Simulation summary

[PW91] Mo₅Ti (space group P2/m): N(E) within ~0.2 eV of E_F = 0.629 states/eV per atom
[DFT-r2SCAN] Ru₂TaTi (space group P4/mmm), (110) surface plane, film thickness 8.7 Å (remark: doubtful): N(E) within ~0.2 eV of E_F = 0.659 states/eV per atom
[DFT-PBEsol] MoNi (space group P4/mmm), (110) surface plane, film thickness 5.5 Å: N(E) within ~0.2 eV of E_F = 1.244 states/eV per atom
[DFT-PBEsol] CrLiRu₂ (space group Fm3̄m): N(E) within ~0.2 eV of E_F = 0.817 states/eV per atom, mean Fermi velocity ⟨v_F⟩ = 3.462 10⁵ m/s
[vdW-DF-cx] trichromium silicide (space group Fm3̄m): N(E) within ~0.2 eV of E_F = 0.900 states/eV per atom, mean Fermi velocity ⟨v_F⟩ = 2.954 10⁵ m/s, DOS spin polarization near E_F = -2.41 %, largest local spin magnetic moment μ_spin = 0.455 μB
[DFT (LDA)] cerium monotelluride, (110) film, roughly 8 angstroms thick: N(E) within ~0.2 eV of E_F = 4.309 states/eV per atom, DOS spin polarization near E_F = 78.78 %, largest local spin magnetic moment μ_spin = 1.106 μB
[DFT (LDA)] Hf2TiCN2 (space group Imm2), (010) surface, 6.8 Å film: N(E) within ~0.2 eV of E_F = 0.276 states/eV per atom
[DFT-PBEsol] CoFeNiPt (space group Pmm2), (110) surface plane, film thickness 6.3 Å: N(E) within ~0.2 eV of E_F = 0.983 states/eV per atom, DOS spin polarization near E_F = -71.44 %, largest local spin magnetic moment μ_spin = 2.912 μB